DFT results

## La4YS7 (#8)
r2SCAN+rVV10 results
ρ × λ (worst axis): 260 ×10⁻¹⁶ Ω m²

## TaRhAl2 (#123)
DFT-r2SCAN results
ρ × λ (worst axis): 17.3 ×10⁻¹⁶ Ω m²

## Zr2Be2Cd (#65)
DFT-r2SCAN results
ρ × λ (worst axis): 49.4 ×10⁻¹⁶ Ω m²

## LuNiGe (#62)
DFT-r2SCAN results
ρ × λ (worst axis): 25.4 ×10⁻¹⁶ Ω m²

## Ba6RhAu2 (#14)
DFT-r2SCAN results
ρ × λ (worst axis): 66.4 ×10⁻¹⁶ Ω m²

## Y2AuGa3 (#156)
DFT-r2SCAN results
ρ × λ (worst axis): 101 ×10⁻¹⁶ Ω m²

## ScPt5Al (#123)
DFT-r2SCAN results
ρ × λ (worst axis): 13.7 ×10⁻¹⁶ Ω m²

## Ca2PtGa7 (#115)
DFT-r2SCAN results
ρ × λ (worst axis): 37.4 ×10⁻¹⁶ Ω m²

## SrPdIn2Sn (#107)
DFT-r2SCAN results
ρ × λ (worst axis): 16.6 ×10⁻¹⁶ Ω m²

## In3Ga4Sn (#59)
DFT-r2SCAN results
ρ × λ (worst axis): 16.8 ×10⁻¹⁶ Ω m²

## VMo7 (#123)
DFT-r2SCAN results
ρ × λ (worst axis): 8.39 ×10⁻¹⁶ Ω m²

## NiSi3P3 (#4)
DFT-r2SCAN results
ρ × λ (worst axis): 65.2 ×10⁻¹⁶ Ω m²

## TiV8 (I4/mmm)
DFT-r2SCAN results
ρ × λ (worst axis): 11.6 ×10⁻¹⁶ Ω m²

## CaY2Ga6 (#191)
DFT-r2SCAN results
ρ × λ (worst axis): 22.3 ×10⁻¹⁶ Ω m²

## Ca2MgGe2 (P4/mbm)
DFT-r2SCAN results
ρ × λ (worst axis): 37.7 ×10⁻¹⁶ Ω m²
degree of transport spin polarisation: 6 %

## NbFePt4 (#12)
DFT-r2SCAN results
ρ × λ (worst axis): 16.8 ×10⁻¹⁶ Ω m²
degree of transport spin polarisation: -13 %

## Ti5NbZn2 (#139)
DFT-r2SCAN results
ρ × λ (worst axis): 22.7 ×10⁻¹⁶ Ω m²
degree of transport spin polarisation: 9 %

## C14 Laves phase DyTc2
DFT-r2SCAN results
ρ × λ (worst axis): 13.9 ×10⁻¹⁶ Ω m²

## CoZr6N4 (Cmcm)
DFT-r2SCAN results
ρ × λ (worst axis): 38.4 ×10⁻¹⁶ Ω m²

## PrFeSi (#129)
DFT-r2SCAN results
ρ × λ (worst axis): 33.9 ×10⁻¹⁶ Ω m²

## Sr2Au7Sb (#115)
DFT-r2SCAN results
ρ × λ (worst axis): 35.6 ×10⁻¹⁶ Ω m²

## ordered PdGe0.75Si0.25 (#6)
DFT-r2SCAN results
ρ × λ (worst axis): 20.0 ×10⁻¹⁶ Ω m²

## CrSn2Se4 (#55)
DFT-r2SCAN results
ρ × λ (worst axis): 77.8 ×10⁻¹⁶ Ω m²
degree of transport spin polarisation: -6 %

## CoPdP (P4/nmm)
DFT-r2SCAN results
ρ × λ (worst axis): 32.6 ×10⁻¹⁶ Ω m²

## RhIrZn4Si2 (P-6m2)
DFT-r2SCAN results
ρ × λ (worst axis): 72.9 ×10⁻¹⁶ Ω m²

## SrCuP (#194)
DFT-r2SCAN results
ρ × λ (worst axis): 860 ×10⁻¹⁶ Ω m²

## Fe4Ir (#87)
DFT-r2SCAN results
ρ × λ (worst axis): 13.4 ×10⁻¹⁶ Ω m²
degree of transport spin polarisation: 40 %

## Ca3Au2As (#164)
DFT-r2SCAN results
ρ × λ (worst axis): 23.3 ×10⁻¹⁶ Ω m²

## Ba2Sr2In3 (#166)
DFT-r2SCAN results
ρ × λ (worst axis): 71.0 ×10⁻¹⁶ Ω m²
degree of transport spin polarisation: -98 %

## TaNbMoRh (#99)
DFT-r2SCAN results
ρ × λ (worst axis): 10.6 ×10⁻¹⁶ Ω m²

## Sr2Mg4Ge3Si (#115)
DFT-r2SCAN results
ρ × λ (worst axis): 489 ×10⁻¹⁶ Ω m²

## La2Co3As4 (#115)
DFT-r2SCAN results
ρ × λ (worst axis): 25.9 ×10⁻¹⁶ Ω m²
degree of transport spin polarisation: 13 %